DFT results

* YPt2Ag (P4/mmm): DFT (r2SCAN) formation energy -0.85 eV per atom
* orthorhombic lithium magnesium chromium oxide (LiMgCrO4) (Cmcm): r²SCAN+U formation energy -2.31 eV per atom
* La2PdAu3Ga4 (P-4m2): DFT (r2SCAN) formation energy -0.79 eV per atom
* rhombohedral Na4Ac3SbS8 (R-3m): r²SCAN+rVV10 formation energy -1.75 eV per atom
* Zr5Fe6Al (Immm): DFT (r2SCAN) formation energy -0.06 eV per atom
* monoclinic Pd8AsTe2 (C2/m): DFT (r2SCAN) formation energy -0.29 eV per atom
* tetragonal intermetallic Ca2Zn7Al (P-4m2): DFT (r2SCAN) formation energy -0.27 eV per atom
* orthorhombic intermetallic Pd7Pt2In3 (Fmmm): DFT (r2SCAN) formation energy -0.47 eV per atom
* monoclinic C10H8BrS8 (C2/c): r²SCAN+rVV10 formation energy 0.09 eV per atom
* monoclinic Cs2TiCl2F4 (C2/m): r²SCAN+rVV10 formation energy -3.10 eV per atom
* HfTa2Fe3 (P4/mmm): DFT (r2SCAN) formation energy -0.08 eV per atom
* monoclinic rubidium potassium silver arsenide (RbK3Ag2As2) (Pm): r²SCAN+rVV10 formation energy -0.48 eV per atom